Computed values

1. trigonal ordered Cd₀.₆₂₅Hg₀.₃₇₅S (space group P3m1, no. 156), P3m1 ordered phase, 12% dissimilar pairs: GGA-PBEsol heat of formation -0.5 eV per atom
2. orthorhombic S₈O (space group Pca2₁, no. 29), 4 GPa: rev-vdW-DF2 m_e* 1.27 m_e
3. rhombohedral ordered Cd₀.₅Zn₀.₅S₀.₅Se₀.₅ (space group R3m, no. 160), +3.38% shear deformation between [11̄00] and [0001]: GGA-PBEsol hole effective mass m_h* harmonically averaged over directions 0.276 m_e, strain energy per atom 1.468 meV per atom, shear stress 0.591 GPa
4. orthorhombic Co₆GaAl₅ (space group Cmmm, no. 65): r2SCAN meta-GGA lattice parameter a 3.998 Å, b-axis lattice constant 11.99 Å, unit-cell edge length c 5.652 Å, crystal density 6.842 g/cc, mean NN distance 2.443 Å, shortest Co–neighbor distance in the first coordination shell 2.439 Å
5. triclinic Cu₄Al₅ (space group P1̄, no. 2): MACE-MPA-0 (machine-learned potential) heat of formation -0.1 eV per atom
6. rhombohedral ordered Y₂CSe₀.₅S₀.₅ (space group R3m, no. 160): SevenNet-0 (machine-learned potential) heat of formation -1.2 eV per atom
7. tetragonal ordered FrNa₀.₅Li₀.₅Se (space group P4̄m2, no. 115): GGA-PBEsol B_0 20 GPa
8. hexagonal Hf₂FeN (space group P6₃/mmc, no. 194): HSE06 hybrid DFT calculated electronic band gap 0.0 eV
9. tetragonal ordered Sr₀.₂₅Ca₀.₇₅Mg (space group P4/mmm, no. 123): HSE06 hybrid DFT (remark: without LO-TO splitting) highest Γ-point phonon frequency 194 cm-1
10. monoclinic KSc₂NbO₆ (space group C2/m, no. 12): r2SCAN meta-GGA calculated electronic band gap 3.7 eV
11. LiNbO3-type MgTiO₃: GGA-PBEsol static k value 24; vs expt.: MgTiO3 (R-3): static permittivity = 16 (microwave circulator material)
12. tetragonal LaCoGe₃ (space group I4mm, no. 107), (001) plane strained biaxially by +1%: r2SCAN-L N(E) within ~0.2 eV of E_F 0.396 states/eV per atom